Simulation summary

beta-Si3N4, Si vacancy, charge -1, spin 1/2, about C1 symmetry, nucleus: N with 2 Si at 1.63 Å, 3.18 Å from the atom with the most spin | HSE | principal component of A(¹⁴N) with the smallest absolute value: 4.89 MHz | nitrogen-14 hyperfine interaction tensor eigenvalue with the middle absolute value: 4.95 MHz | largest-magnitude principal component of the nitrogen-14 hyperfine interaction: 9.06 MHz | core-polarization correction to the ¹⁴N Fermi-contact hyperfine coupling: -1.18 MHz
wurtzite AlN in P63mc, vacancy of Al, charge -1, spin 1, about Cs symmetry, nucleus: N with 3 Al at 1.87 to 1.89 Å, with the most spin, mean of 2 alike | HSE | principal component of A(¹⁴N) with the smallest absolute value: -3.09 MHz | nitrogen-14 hyperfine interaction tensor eigenvalue with the middle absolute value: -3.34 MHz | largest-magnitude principal component of the nitrogen-14 hyperfine interaction: 50.3 MHz | core-polarization correction to the ¹⁴N Fermi-contact hyperfine coupling: -17.8 MHz